DFT results

DFT (r2SCAN) run on La₂Pt₃Ge(102) surface (Pmm2, #25) finished: surface energy = 1.0 J/m²